| crystal | space group | method | remark | magnetization M [μB/atom] |
|---|---|---|---|---|
| tetragonal ZrP₂ | #140 | r2SCAN | - | 0.0 |
| BeS | P21 | r2SCAN | - | 0.0 |
| triclinic Cs₄MgS₃ | #2 | r2SCAN+rVV10 | - | 0.0 |
| hexagonal ZnSi₂CN₂ | #186 | r2SCAN+rVV10 | - | 0.0 |
| tetragonal Ti₂Ni₄Pd₅Al | #123 | r2SCAN | - | 0.0 |
| NdRhO3 | P21/m | r2SCAN+rVV10 | 4f moments left out | 0.0 |
| tetragonal LaMg₂PN₄ | #121 | HSE06 | - | 0.0 |
| orthorhombic CsRh₁₀Al₈Te₂ | #38 | r2SCAN | the magnetic order is undecided | 0.0 |
| tetragonal Ca₄Pt | #125 | r2SCAN | - | 0.0 |
| cubic Rh₂As | #225 | r2SCAN | - | 0.0 |
| zinc-blende BeSe | #216 | r2SCAN+rVV10 | - | 0.0 |
| trigonal Co₁₉Ir₅ | #164 | r2SCAN | - | 1.8 |
| tetragonal NdNiSb₂ | #129 | r2SCAN | 4f moments left out | 0.0 |
| trigonal Na₂Ba₄C₁₂H₇ | #164 | r2SCAN | - | 0.0 |
| trigonal Ba₂NdN₂ | #164 | r2SCAN+rVV10 | 4f moments left out | 0.0 |
| CdZnPBr | Pna21 | r2SCAN | - | 0.0 |
| monoclinic Lu₂SCl₄ | #15 | r2SCAN | - | 0.0 |
| ZrPbB | R-3m | PBEsol | - | 0.0 |
| rhombohedral SrPbO₃ | #148 | r2SCAN | - | 0.0 |
| hexagonal YNb₃Se₆ | #182 | r2SCAN | - | 0.0 |
| trigonal Al₇Ge₁₃Si₄Te₈ | #156 | optB86b-vdW | - | 0.0 |
| cubic YNi₄Sn | #216 | r2SCAN | - | 0.0 |
| K3SbS3 | P213 | r2SCAN+rVV10 | - | 0.0 |
| rhombohedral ordered Ba₀.₅Sr₀.₅O | #166 | r2SCAN | - | 0.0 |
| monoclinic Cu₅S₃ | #12 | PBEsol | - | 0.0 |
| cubic BaCo₂F₆ | #225 | HSE06 | - | 0.0 |
| cubic Ni₂Cu₂Al₃Si | #224 | r2SCAN | - | 0.0 |
| monoclinic Sc₄Ti₉C₁₁ | #12 | r2SCAN | the magnetic order is undecided | 0.1 |
| Ca4Pt3TiO12 | R-3 | r2SCAN | - | 0.0 |
| W3MoS8 | P-6m2 | r2SCAN+D4 | - | 0.0 |
| Ni2Cd3Ge | Fd-3m | r2SCAN+rVV10 | - | 0.0 |
| monoclinic CaMnGeO₅ | #15 | r2SCAN+U | - | 0.0 |